First-principles data

- free-standing Hf<sub>0.5</sub>Zr<sub>0.5</sub>O<sub>2</sub> slab (parent phase: antipolar orthorhombic Pbca, orientation: (100), cation layers: 6), indexed on a 10.0 × 5.2 × 5.1 Å cell, Hf and Zr in alternate planes, with 2 × (O replaced by 2 F) on each face per 27 Å² cell: r2SCAN+rVV10 (remark: not checked against measurements) mean bond length of F bound to 2 cations (at the surface) 2.13 Å, mean Bader charge of F bound to 2 cations (at the surface) -0.74 e, mean bond length of O bound to 4 cations (at the surface) 2.20 Å, mean Bader charge of O bound to 4 cations (at the surface) -1.33 e
- unsupported 6-cation-layer (001) slab cleaved from ferroelectric o-HfO<sub>2</sub> (Pca21), polar axis c, with 2 × (F⁻ added on the positive face and O replaced by F on the negative face) per 26 Å² cell, faces named by its polarization as cut: r2SCAN+rVV10 (remark: not checked against measurements; the film left that phase as it relaxed, and what it became depends on the search) mean bond length of F bound to 2 cations (at the polarization's negative face) 2.13 Å, mean Bader charge of F bound to 2 cations (at the polarization's negative face) -0.75 e, mean bond length of O bound to 2 cations (at the polarization's negative face) 1.96 Å, mean Bader charge of O bound to 2 cations (at the polarization's negative face) -1.23 e, mean bond length of O bound to 3 cations (at the polarization's negative face) 2.09 Å, mean Bader charge of O bound to 3 cations (at the polarization's negative face) -1.30 e
- unsupported 6-cation-layer (011) slab cleaved from ferroelectric o-ZrO<sub>2</sub> (Pca21), polar axis c, with 1 × (F⁻ added on the positive face and O replaced by F on the negative face) per 38 Å² cell: r2SCAN+rVV10 (remark: not checked against measurements) mean bond length of F bound to 2 cations (at the polarization's negative face) 2.21 Å, mean Bader charge of F bound to 2 cations (at the polarization's negative face) -0.79 e, mean bond length of O bound to 2 cations (at the polarization's negative face) 2.03 Å, mean Bader charge of O bound to 2 cations (at the polarization's negative face) -1.27 e, mean bond length of O bound to 3 cations (at the polarization's negative face) 2.12 Å, mean Bader charge of O bound to 3 cations (at the polarization's negative face) -1.31 e